Simulation summary

Calculations on the band of the O-H stretch of OH bonded to Hf and Si (one mode per cell) at the reacting site before the step Hf-O-H* + Hf(NMe2)4 → Hf-O-Hf(NMe2)3* + HNMe2 (earlier: HfCl4 binds at O-H and loses Cl as HCl, then H2O replaces the grafted group's Cl with OH, releasing HCl (three times)) on (101) surface of α-cristobalite SiO2 with 4.9 Q³ silanols/nm² (cell covering 1.6 square nanometres) with PBEsol yield a mean length of the stretching bonds of 0.982 Å.